First-principles data

| Crystal | System | Functional | Remark | Result |
|---|---|---|---|---|
| wurtzite-type AlN with scandium substituted on 27.1% of the cation sites | (0001) film, biaxial strain ε = 0%, one quasi-random cation arrangement in an Al₃₅Sc₁₃N₄₈ cell | r2SCAN+rVV10 | - | CN_eff(Al) 4.0; mean bond length at Al sites 1.903 angstrom; CN_eff(Sc) 4.0; mean bond length at Sc sites 2.071 angstrom; CN_eff(N) 3.8; mean bond length at N sites 1.933 angstrom |
| rock salt AlN with Mg on 16.7% of the cation sites and V on 8.33% of the cation sites | stress-free, one quasi-random Al36Mg8V4N48 cell | r2SCAN+rVV10 | - | CN_eff(Al) 5.8; mean bond length at Al sites 2.026 angstrom; CN_eff(V) 4.7; mean bond length at V sites 1.926 angstrom; CN_eff(Mg) 5.9; mean bond length at Mg sites 2.118 angstrom |
| Al/Ta co-substituted Pca2₁ Hf₀.₅Zr₀.₅O₂ (Al on 12.5% of cation sites, Ta on 12.5% of cation sites) | fully relaxed Hf₁₂Zr₁₂Al₄Ta₄O₆₄ supercell, one special quasi-random structure | r2SCAN+rVV10 | - | CN_eff(Al) 5.4; mean bond length at Al sites 1.931 angstrom; CN_eff(Hf) 6.4; mean bond length at Hf sites 2.112 angstrom; CN_eff(Zr) 6.3; mean bond length at Zr sites 2.123 angstrom |
| boron-doped zinc blende Al₀.₇₅Sc₀.₂₅N, 2.08 at.% on the cation sublattice | fully relaxed Al₃₅Sc₁₂BN₄₈ supercell, one special quasi-random structure | r2SCAN+rVV10 | - | CN_eff(Al) 4.0; mean bond length at Al sites 1.905 angstrom; CN_eff(Sc) 4.0; mean bond length at Sc sites 2.065 angstrom; CN_eff(B) 3.9; mean bond length at B sites 1.663 angstrom |
| wurtzite-type Al₀.₇₅Sc₀.₂₅N with indium substituted on 4.17% of the cation sites | fully relaxed Al₃₄Sc₁₂In₂N₄₈ supercell, one special quasi-random structure | r2SCAN+rVV10 | - | CN_eff(Al) 4.0; mean bond length at Al sites 1.903 angstrom; CN_eff(Sc) 4.0; mean bond length at Sc sites 2.077 angstrom; CN_eff(In) 4.0; mean bond length at In sites 2.123 angstrom |
| wurtzite-type AlN with lutetium substituted on 8.33% of the cation sites | (0001) film, biaxial strain ε = -3%, one quasi-random cation arrangement in an Al₄₄Lu₄N₄₈ cell | r2SCAN+rVV10 | - | CN_eff(Al) 4.0; mean bond length at Al sites 1.871 angstrom; CN_eff(Lu) 4.0; mean bond length at Lu sites 2.105 angstrom; CN_eff(N) 3.9; mean bond length at N sites 1.878 angstrom |
| Zn/V co-doped rocksalt AlN with 16.7% Zn and 8.33% V on the cation sites | fully relaxed Al₃₆Zn₈V₄N₄₈ supercell, one special quasi-random structure | r2SCAN+rVV10 | - | CN_eff(Al) 5.8; mean bond length at Al sites 2.026 angstrom; CN_eff(V) 4.6; mean bond length at V sites 1.923 angstrom; CN_eff(Zn) 5.8; mean bond length at Zn sites 2.129 angstrom |
| wurtzite AlN with In on 33.3% of the cation sites | (0001) film at 0% biaxial strain, one quasi-random Al32In16N48 cell | r2SCAN+rVV10 | - | CN_eff(Al) 4.0; mean bond length at Al sites 1.909 angstrom; CN_eff(In) 4.0; mean bond length at In sites 2.128 angstrom; CN_eff(N) 3.7; mean bond length at N sites 1.951 angstrom |
| magnesium and zirconium co-doped AlN, hexagonal BN-like polymorph with planarity enforced, 12.5% and 12.5% of cation sites respectively | fully relaxed Al₃₆Mg₆Zr₆N₄₈ supercell, one special quasi-random structure | r2SCAN+rVV10 | - | CN_eff(Al) 4.5; mean bond length at Al sites 1.956 angstrom; CN_eff(Zr) 4.7; mean bond length at Zr sites 2.095 angstrom; CN_eff(Mg) 4.8; mean bond length at Mg sites 2.098 angstrom |
| wurtzite-type AlN with yttrium substituted on 8.33% of the cation sites | (0001) film, biaxial strain ε = 0%, one quasi-random cation arrangement in an Al₄₄Y₄N₄₈ cell | r2SCAN+rVV10 | - | CN_eff(Al) 4.0; mean bond length at Al sites 1.899 angstrom; CN_eff(Y) 4.1; mean bond length at Y sites 2.191 angstrom; CN_eff(N) 3.8; mean bond length at N sites 1.906 angstrom |
| layer-ordered wurtzite AlN with Sc on 16.7% of cation sites, all in every second (0001) cation layer | unstrained Al₄₀Sc₈N₄₈ supercell | r2SCAN+rVV10 | - | CN_eff(Al) 4.0; mean bond length at Al sites 1.901 angstrom; CN_eff(Sc) 4.0; mean bond length at Sc sites 2.050 angstrom; CN_eff(N) 3.9; mean bond length at N sites 1.917 angstrom |
| rutile cell of 8 TiO₂ formula units in which 1 Al and 1 Ta occupy Ti sites | (110) film with in-plane lattice fixed to IrO₂, most favorable arrangement found, space group Cm, No. 8 | r2SCAN+rVV10 | not checked against measurements; for one orientation of the dopants | CN_eff(Al) 5.9; largest deviation of Al from its ideal lattice site 0.08 angstrom; average distance from Ta to its bonded neighbors 1.984 angstrom; shortest Ta bond length 1.914 angstrom; CN_eff(Ta) 5.8; largest deviation of Ta from its ideal lattice site 0.10 angstrom |